DFT results

At the HSE06 ΔSCF on r²SCAN+rVV10 geometries level, a Sn atom (bonded to 2 Cl, and to O of the surface) of intact adsorbed SnCl2 on hydroxyl-terminated α-Al₂O₃(0001) at a bridging OH coverage of 15.3 nm⁻² (0.73 nm⁻² coverage) (remark: not checked against measurements) shows a Sn 3d5/2 XPS peak shift in binding energy, referenced to Sn with 2 bonded Cl neighbours in SnCl₂ vapour of -3.35 eV.

At the HSE06 ΔSCF on r²SCAN+rVV10 geometries level, a Sn atom (in Cl2Sn; bonded to 2 Cl, and to 2 O of the surface) of the adsorbed product of the step O-H* + O-SnCl3* → (O)2SnCl2* + HCl (earlier: SnCl4 binds at O-H and loses Cl as HCl) on non-crystalline SiO₂ carrying 4.1 OH per nm² of surface (0.69 nm⁻² coverage) (remark: not checked against measurements; one small patch, and a learned potential made the glass; the surface is metastable, as it has a lower form; the product may have lower forms) shows a Sn 3d5/2 XPS peak shift in binding energy, referenced to Sn with 4 bonded Cl neighbours in SnCl₄ vapour of -0.87 eV.

At the HSE06 ΔSCF on r²SCAN+rVV10 geometries level, a Sn atom (bonded to 4 N, and to O of the surface) of intact adsorbed Sn(NMe2)4 on bare (100) face of MgO (0.71 nm⁻² coverage) (remark: not checked against measurements) shows a Sn 3d5/2 binding energy shift with respect to the Sn atom bonded to 4 N in Sn(NMe2)4 vapour of -0.51 eV.